Calculated properties

| Compound | Symmetry | Case | lab value | Theory | Remark | Highest Γ-point phonon frequency [cm^-1] |
|---|---|---|---|---|---|---|
| trigonal Sn2SiC | P3m1, no. 156 | +2% axial strain in the [0001] direction | - | PET-OMat-S (machine-learned potential) | without LO-TO splitting | 478 |
| PdSnTe2 | R-3m | - | - | hybrid DFT (HSE06) | without LO-TO splitting | 132 |
| cubic trichromium silicide (Cr3Si) | Fm-3m, no. 225 | -1.6% axial strain in the [001] direction | - | SevenNet-0 (machine-learned potential) | without LO-TO splitting | 321 |
| tetragonal CsAgH3 (cesium silver hydride) | I4/mmm, no. 139 | - | - | hybrid DFT (HSE06) | without LO-TO splitting | 1822 |
| Ti2Pd2Zn2InAl | P-4m2 | - | - | DFT-PBEsol | without LO-TO splitting | 296 |
| trigonal In2GaAl3P6 (indium gallium aluminum phosphide) | P31m, no. 157 | - | - | DFT (r2SCAN) | without LO-TO splitting | 417 |
| cubic intermetallic Li2PtSn | F-43m, no. 216 | - | - | hybrid DFT (HSE06) | without LO-TO splitting | 389 |
| brownmillerite Sr2In2O5 | - | +2% axial strain in the [001] direction | - | DFT-PBEsol | without LO-TO splitting | 647 |
| Ga3AlP2Sb2 | R3m | +2.4% uniaxial strain along [11-20] | - | DFT (LDA) | without LO-TO splitting | 431 |
| monoclinic SrPb2O2I2 | C2/m, no. 12 | (001) plane strained biaxially by +3% | - | r2SCAN+rVV10 | without LO-TO splitting | 422 |
| tetragonal Mg2PbSiAs4 | I-4, no. 82 | - | - | CAM-B3LYP | without LO-TO splitting | 390 |
| tetragonal intermetallic MoAu2Ag | P4/mmm, no. 123 | - | - | DFT-PBEsol | without LO-TO splitting | 199 |
| white tin (tin) | - | +1% axial strain in the [001] direction | unstrained Sn (β-Sn, I41/amd): highest zone-centre phonon 132.5 cm⁻¹ (Γ5 mode, neutron scattering) | hybrid DFT (HSE06) | without LO-TO splitting | 128 |
| trigonal ZrSnPtS6 (zirconium tin platinum sulfide) | P3m1, no. 156 | applied [1-100]–[0001] shear of +0.75% | - | r2SCAN+D3(BJ) | without LO-TO splitting | 368 |
| rhombohedral intermetallic Hf2V3Co | R-3m, no. 166 | -2% axial strain in the [11-20] direction | - | hybrid DFT (HSE06) | without LO-TO splitting | 333 |
| tetragonal ordered Ga0.75Al0.25N | I-42m, no. 121 | - | - | CHGNet 0.3.0 (machine-learned potential) | without LO-TO splitting | 614 |